{"formula": "Fr2Li3IBr4", "sg": "Cm", "xc": "r2SCAN", "avg. NN distance (I) [Å]": 2.706, "avg. NN distance (Br) [Å]": 2.534}
{"formula": "Br2 Cl2 Cs2 I2 S1", "sg": "Fmmm, #69", "xc": "r2SCAN", "avg. NN distance (I) [Å]": 2.812}
{"formula": "Br1 Cu2 I5 Te1", "sg": "P1, #1", "xc": "r²SCAN+D3(BJ)", "avg. NN distance (I) [Å]": 2.500}
{"formula": "Ag1 Ba1 Br2 I1", "sg": "C2/m, #12", "xc": "r2SCAN", "avg. NN distance (I) [Å]": 2.886, "avg. NN distance (Br) [Å]": 2.712}
{"formula": "I4 O1 Tl1 W1", "sg": "C2/m, #12", "xc": "r²SCAN+rVV10", "avg. NN distance (I) [Å]": 2.730}
{"formula": "I4 Rb1 S1 Ta1", "sg": "C2, #5", "xc": "PBEsol", "avg. NN distance (I) [Å]": 2.767}